Bis(ethylcyclopentadienyl)ruthenium adsorbed on a full inhibitor layer of octylphosphonic acid (bound by OctPO3H2 + OH* → PC8H18O3* + H2O; 4.1 per nm²), less one molecule per cell, on a-SiO$_2$ with an OH site density of 4.1 sites/nm² (surface cell area 1.45 nm²) was studied in HSE06-D3(BJ)//r²SCAN+rVV10 (remark: not checked against measurements; one patch of a glass that a learned potential made; the reference layer relaxed to a lower form; the slab has a lower form), where its molecular ΔE$_{ads}$ (negative for binding) equals -0.72 eV.
The reaction [C6H6N]* + HfCl4 → Cl* + [C6H6N]HfCl3 at a full inhibitor layer of aniline (bound by aniline + OH* → C6H6N* + H2O; 4.6 per nm²) on OH-covered m-HfO$_2$(-111) (terminal hydroxyls: 2.3 nm⁻², bridging hydroxyls: 2.3 nm⁻²) (surface cell area 1.31 nm²) was studied in HSE06-D3(BJ)//r²SCAN+rVV10 (remark: not checked against measurements; a higher saddle may lie on the way; an unconfirmed saddle), where its apparent barrier (transition state vs. separated reactants) equals 2.16 eV and its activation barrier relative to the adsorbed state equals 2.63 eV.
The reaction [C7H8N]* + Ru(tmm)(CO)3 → [C7H8N]Ru(tmm)(CO)2* + CO (Ru(tmm)(CO)3 = tricarbonyl(trimethylenemethane)ruthenium) at a full inhibitor layer of p-toluidine (bound by toluidine → C7H8N* + ½ H2; 5.6 per nm²), less one molecule per cell, on pristine TiN(100) (1.78 nm² supercell, gas pressure 10 Pa) was studied in transition-state theory on r²SCAN+rVV10 (remark: not checked against measurements; from a constrained structure, not a true saddle; its electronic state is in doubt; the final products' energy is unknown; with estimated vibrations), where its log₁₀ of the net reaction rate per surface site (s⁻¹) at 150 °C, side reactions ignored equals -106.6, its log₁₀ of the net reaction rate per surface site (s⁻¹) at 250 °C, side reactions ignored equals -86.7 and its log₁₀ of the net reaction rate per surface site (s⁻¹) at 350 °C, side reactions ignored equals -73.1.
The reaction [C4H9S]* + Ta(NtBu)(NMe2)3 → NMe2* + [C4H9S]Ta(NtBu)(NMe2)2 (Ta(NtBu)(NMe2)3 = (tert-butylimido)tris(dimethylamido)tantalum) at a full inhibitor layer of butanethiol (bound by BuSH → C4H9S* + ½ H2; 6.1 per nm²) on bare Cu(111) surface (surface cell area 1.48 nm²) was studied in rev-vdW-DF2//r²SCAN+rVV10 (remark: not checked against measurements; a surface atom is drawn up, over an unknown barrier; an inhibitor lifts off the surface, over an unknown barrier; from a constrained structure, not a true saddle), where its apparent barrier (transition state vs. separated reactants) equals 2.43 eV and its activation barrier relative to the adsorbed state equals 2.96 eV.
The reaction Hf(MeCp)2Me2 → Hf(MeCp)Me2* + MeCp* (Hf(MeCp)2Me2 = dimethylbis(methylcyclopentadienyl)hafnium) at a full inhibitor layer of acetic acid (bound by AcOH → C2H3O2* + ½ H2; 7.4 per nm²), less one molecule per cell, on bare W(110) surface (surface cell area 1.48 nm²) was studied in rev-vdW-DF2//r²SCAN+rVV10 (remark: not checked against measurements; a surface atom is drawn up, over an unknown barrier; from a constrained structure, not a true saddle; its electronic state is in doubt; the inhibitors move aside, over an unknown barrier), where its activation barrier relative to the adsorbed state equals 6.88 eV.
The reaction RuO4 → RuO3* + O* at a full inhibitor layer of 1-octanethiol (bound by OctSH → C8H17S* + ½ H2; 5.7 per nm²), less one molecule per cell, on bare Ru(0001) surface (surface cell area 1.57 nm²) was studied in r²SCAN+rVV10 (remark: not checked against measurements; the reference layer relaxed to a lower form), where its reaction energy from the separated reactants to the adsorbed products equals -4.42 eV.